{"compound": "rhombohedral Cs2AgI", "space_group": "R3m, rhombohedral", "method": "r2SCAN", "lowest optical phonon frequency at Γ (imaginary shown as negative) [1/cm]": 39.30}
{"compound": "tetragonal Li2BeSiSe4", "space_group": "I-4, tetragonal", "method": "r2SCAN", "remark": "without LO-TO splitting", "ω_max(Γ) [1/cm]": 480}
{"compound": "tetragonal LaYV2O8", "space_group": "I-4m2, tetragonal", "method": "PBEsol", "polycrystalline transverse sound velocity [km/s]": 3.038, "Θ_D (elastic) [K]": 421.6}
{"compound": "Ca2LaAgF8", "space_group": "I4/mmm", "method": "r2SCAN", "length of lattice vector a [Å]": 5.569, "c-axis length [Å]": 11.31, "theoretical density [g/cm^3]": 4.533, "mean nearest-neighbour distance [Å]": 2.395}
{"compound": "BaNiZn", "space_group": "P-6m2", "method": "r2SCAN", "(ρλ)_ab [10⁻¹⁶ Ω m²]": 19.50, "ρλ figure of merit for c-axis transport [10⁻¹⁶ Ω m²]": 26.41}
{"compound": "orthorhombic ScInTe3", "space_group": "Cmc2_1, orthorhombic", "method": "CAM-B3LYP", "theoretical band gap E_g [eV]": 3.5}
{"compound": "rhombohedral InAl4P4Sb", "space_group": "R3m, rhombohedral", "system": "+1.5% uniaxial deformation along [11-20]", "method": "PET-OMat-S (machine-learned potential)", "elastic strain energy [meV/atom]": 1.448, "axial stress under uniaxial loading (tensile positive) [GPa]": 1.332}
{"compound": "tetragonal VO", "space_group": "P4/nmm, tetragonal", "system": "[100], [001] shear strain component = +1.5%", "method": "PBEsol", "lowest optical phonon frequency at Γ (imaginary shown as negative) [1/cm]": 176.1}
{"compound": "Pd4Se", "space_group": "P-421c", "method": "HSE06", "N(E) within ~0.2 eV of E_F [states/eV per atom]": 0.342}
{"compound": "Hf2TaNbS4Se4", "space_group": "C2/m", "method": "LDA", "remark": "doubtful: it includes the strain energy of another functional's geometry", "heat of formation [eV per atom]": -1.2}
{"compound": "monoclinic SrCaGe2Se4", "space_group": "P2/m, monoclinic", "method": "r2SCAN", "average volume per atom [A^3/atom]": 26}
{"compound": "trigonal Ba2SrBi2", "space_group": "P-3m1, trigonal", "method": "r2SCAN", "length of lattice vector a [Å]": 5.889, "c-axis length [Å]": 7.511, "theoretical density [g/cm^3]": 5.744, "mean nearest-neighbour distance [Å]": 3.530}
{"compound": "trigonal SnInAsSe", "space_group": "P3m1, trigonal", "method": "r2SCAN+D3(BJ)", "heat of formation [eV per atom]": -0.4}
{"compound": "monoclinic Ag2Au2SnPbO4", "space_group": "C2, monoclinic", "method": "PBEsol", "length of lattice vector a [Å]": 8.353, "cell parameter along the b axis [Å]": 8.867, "c-axis length [Å]": 5.976, "theoretical density [g/cm^3]": 9.926, "mean nearest-neighbour distance [Å]": 2.088, "conventional unit-cell parameter β [°]": 130.9}
{"compound": "tetragonal W5TaAl2", "space_group": "P-4m2, tetragonal", "method": "PBEsol", "ρ(300 K) [μΩ cm]": 26}
{"compound": "Sn2GeSi", "space_group": "Pmm2", "system": "+0.75% biaxial strain in the (001) plane", "method": "PBEsol", "theoretical band gap E_g [eV]": 0.0}